According to DD-PBE0, one added water molecule (whole or as two hydroxyls) in amorphous In-Ga-Zn oxide (In:Ga:Zn = 1:4:1) (Fermi level at the conduction band minimum, against water vapour) (remark: a learned potential made the glass; not checked against measurements, and a related check on crystals missed; without dispersion) has a σ(E_f) over sites next to voids, two-hydroxyl form, q = 0 of 0.37 eV and a spread (standard deviation) of the formation energy across near-void sites, charge state 0, as a whole molecule of 0.23 eV.